Calculations on AlMoO₇P (#14) with r²SCAN+rVV10 yield a volume of 12.1 Å³ per atom.